G0W0@ωB97X-D3(BJ)//ωB97X-D3(BJ) gives gaseous Fe(OH)(Me-amd) (name: (N,N'-dimethylacetamidinato)(hydroxo)iron) (remark: not checked against measurements) a negative of the energy of occupied level 25 relative to vacuum, counted from the highest, degenerate levels grouped of 15.7 eV, a negative of the energy of occupied level 26 relative to vacuum, counted from the highest, degenerate levels grouped of 15.8 eV, a negative of the energy of occupied level 27 relative to vacuum, counted from the highest, degenerate levels grouped of 16.4 eV, a negative of the energy of occupied level 28 relative to vacuum, counted from the highest, degenerate levels grouped of 16.4 eV, a negative of the energy of occupied level 29 relative to vacuum, counted from the highest, degenerate levels grouped of 16.5 eV and a negative of the energy of occupied level 30 relative to vacuum, counted from the highest, degenerate levels grouped of 17.4 eV.

G0W0@ωB97X-D3(BJ)//ωB97X-D3(BJ) predicts that gaseous Cu(OMe)2 (name: dimethoxocopper) (remark: not checked against measurements) has a negative of the energy of occupied level 25 relative to vacuum, counted from the highest, degenerate levels grouped of 30.5 eV.

G0W0@ωB97X-D3(BJ)//ωB97X-D3(BJ) predicts that gaseous TiCl3(OPh) (name: trichloro(phenoxo)titanium) (remark: not checked against measurements) has a negative of the energy of occupied level 25 relative to vacuum, counted from the highest, degenerate levels grouped of 24.5 eV, a negative of the energy of occupied level 26 relative to vacuum, counted from the highest, degenerate levels grouped of 26.7 eV and a negative of the energy of occupied level 27 relative to vacuum, counted from the highest, degenerate levels grouped of 31.8 eV.

G0W0@ωB97X-D3(BJ)//ωB97X-D3(BJ) gives gaseous Cu(nacnac)(C2H4) (name: (N,N'-dimethyl-2,4-pentanediiminato)(ethylene)copper) (remark: not checked against measurements) a negative of the energy of occupied level 25 relative to vacuum, counted from the highest, degenerate levels grouped of 18.0 eV, a negative of the energy of occupied level 26 relative to vacuum, counted from the highest, degenerate levels grouped of 19.6 eV, a negative of the energy of occupied level 27 relative to vacuum, counted from the highest, degenerate levels grouped of 20.8 eV, a negative of the energy of occupied level 28 relative to vacuum, counted from the highest, degenerate levels grouped of 21.8 eV, a negative of the energy of occupied level 29 relative to vacuum, counted from the highest, degenerate levels grouped of 22.3 eV and a negative of the energy of occupied level 30 relative to vacuum, counted from the highest, degenerate levels grouped of 23.3 eV.

G0W0@ωB97X-D3(BJ)//ωB97X-D3(BJ) gives gaseous FeCpMe(CO) (name: carbonyl(cyclopentadienyl)(methyl)iron) (remark: not checked against measurements) a negative of the energy of occupied level 25 relative to vacuum, counted from the highest, degenerate levels grouped of 19.0 eV, a negative of the energy of occupied level 26 relative to vacuum, counted from the highest, degenerate levels grouped of 21.0 eV, a negative of the energy of occupied level 27 relative to vacuum, counted from the highest, degenerate levels grouped of 22.7 eV, a negative of the energy of occupied level 28 relative to vacuum, counted from the highest, degenerate levels grouped of 27.2 eV and a negative of the energy of occupied level 29 relative to vacuum, counted from the highest, degenerate levels grouped of 34.8 eV.

G0W0@ωB97X-D3(BJ)//ωB97X-D3(BJ) gives gaseous GaMe(Me-amd) (name: (N,N'-dimethylacetamidinato)(methyl)gallium) (remark: not checked against measurements) a negative of the energy of occupied level 25 relative to vacuum, counted from the highest, degenerate levels grouped of 24.8 eV, a negative of the energy of occupied level 26 relative to vacuum, counted from the highest, degenerate levels grouped of 26.6 eV and a negative of the energy of occupied level 27 relative to vacuum, counted from the highest, degenerate levels grouped of 29.3 eV.

G0W0@ωB97X-D3(BJ)//ωB97X-D3(BJ) predicts that gaseous Ir(hfac)(CO)2 (name: dicarbonyl(hexafluoroacetylacetonato)iridium) (remark: not checked against measurements) has a negative of the energy of occupied level 25 relative to vacuum, counted from the highest, degenerate levels grouped of 19.5 eV, a negative of the energy of occupied level 26 relative to vacuum, counted from the highest, degenerate levels grouped of 20.3 eV, a negative of the energy of occupied level 27 relative to vacuum, counted from the highest, degenerate levels grouped of 20.7 eV, a negative of the energy of occupied level 28 relative to vacuum, counted from the highest, degenerate levels grouped of 21.4 eV, a negative of the energy of occupied level 29 relative to vacuum, counted from the highest, degenerate levels grouped of 22.5 eV and a negative of the energy of occupied level 30 relative to vacuum, counted from the highest, degenerate levels grouped of 24.1 eV.

G0W0@ωB97X-D3(BJ)//ωB97X-D3(BJ) gives gaseous IrF3(NH2) (name: amidotrifluoroiridium) (remark: not checked against measurements) a negative of the energy of occupied level 25 relative to vacuum, counted from the highest, degenerate levels grouped of 27.9 eV, a negative of the energy of occupied level 26 relative to vacuum, counted from the highest, degenerate levels grouped of 28.7 eV, a negative of the energy of occupied level 27 relative to vacuum, counted from the highest, degenerate levels grouped of 35.3 eV, a negative of the energy of occupied level 28 relative to vacuum, counted from the highest, degenerate levels grouped of 36.3 eV and a negative of the energy of occupied level 29 relative to vacuum, counted from the highest, degenerate levels grouped of 37.0 eV.

G0W0@ωB97X-D3(BJ)//ωB97X-D3(BJ) gives gaseous Fe(C4H6)(CO) (name: (butadiene)(carbonyl)iron) (remark: not checked against measurements; spin-contaminated) a negative of the energy of occupied level 25 relative to vacuum, counted from the highest, degenerate levels grouped of 25.6 eV and a negative of the energy of occupied level 26 relative to vacuum, counted from the highest, degenerate levels grouped of 34.2 eV.